r2SCAN gives monoclinic yttrium copper hafnium oxide (Y₂CuHfO₆) (space group P2₁/c) a net magnetic moment of 0.0 μB/atom.
r2SCAN predicts that orthorhombic manganese gallium boride (MnGaB) (space group Pmmm) has a density of 6.34 g/cm³, an energy above competing phases of 86 meV/atom and a states at Fermi level of 0.39 per eV per atom.
r2SCAN gives Mo4C (space group P4/nmm) a density of 9.71 g/cm³, an energy above competing phases of 91 meV/atom, a cohesive energy of 6.02 eV/atom and a states at Fermi level of 0.43 per eV per atom.
r2SCAN+rVV10 gives monoclinic Ag₃PtSbTe₄ (space group P2₁/c) a formation energy of -0.2 eV/atom.